At the r2SCAN meta-GGA level, tetragonal Fe5 Ga2 Si1 (space group I4/mmm, no. 139) shows a bulk elastic modulus of 155 GPa. At the HSE06 hybrid DFT level, Ba4ScRu3O12 (space group R-3m) shows a computed minimum vertical gap between the valence and conduction bands of 1.53 eV. According to r2SCAN+rVV10, monoclinic C6H6N2O2S (space group P2_1/c, no. 14) has a hole effective mass along the c axis of 1.4 mₑ and a hole effective mass along [010] of 7.4 mₑ. According to r2SCAN meta-GGA, orthorhombic Au1 Sr1 Zn1 (space group Pnma, no. 62) has an average Bader volume of Sr of 19.3 Å3, an average Bader volume of Au of 31.9 Å3 and an average Bader volume of Zn of 19.8 Å3.